DFT results

Within PBE0@PBE, monoclinic Ga3InP4 in No. 8 is found to have a theoretical smallest direct gap of 2.711 eV.